DFT results

We ran DFT-PBEsol on orthorhombic Mg3Au2Zn (#65) and found that its formation energy from the elements is -0.5 eV atom⁻¹.
We ran DFT-r2SCAN on SnSb3 (R-3m) and found that its formation energy from the elements is 0.0 eV atom⁻¹.
When trigonal Ti4SnSe6Te4 (#156) is calculated with r2SCAN+rVV10, the formation energy from the elements is -0.9 eV atom⁻¹.
We ran optB86b-vdW on hexagonal LaRhZn (#189) (remark: doubtful: it includes the strain energy of another functional's geometry) and found that its formation energy from the elements is -0.7 eV atom⁻¹.
We ran DFT-r2SCAN on orthorhombic LaCu2BiO2Te2 (#35) (ordered Cmm2 structure) and found that its formation energy from the elements is -1.4 eV atom⁻¹.
We ran DFT-r2SCAN on monoclinic Ga3AlN3Sb (#6) and found that its formation energy from the elements is -0.4 eV atom⁻¹.
We ran DFT (LDA) on trigonal Ta2VSnSe8 (#156) (remark: doubtful: it includes the strain energy of another functional's geometry) and found that its formation energy from the elements is -0.6 eV atom⁻¹.
We ran RPA@r2SCAN on Ti2Nb3Co5 (P4/mmm) and found that its formation energy from the elements is -0.2 eV atom⁻¹.